DFT results

[DFT (PBEsol)] monoclinic Pt₄SiGe₃ (Pm, #6): mean distance from Si to its 8 nearest neighbours = 2.639 Å, mean distance from Ge to its 8 nearest neighbours = 2.680 Å